r²SCAN predicts that an added Al atom in NbSi₂ (niobium disilicide) (P6₂22, no. 180) (having taken the site of one Si, which it pushed off) has a magnetic moment on the Al atom of 0 μ_B, a defect relaxation volume of 20.0 Å³, a shortest Al-Si interatomic distance of 2.28 Å and a shortest Al-Nb interatomic distance of 2.52 Å.